- TiScGe4 [Amm2], (010) surface, film 7.5 angstroms in thickness: r²SCAN work function φ 4.32 eV
- ScCaSb [I4/mmm]: r²SCAN near-Fermi-level density of states (DOS, window half-width ≈ 0.4 eV) 0.925 states/eV per atom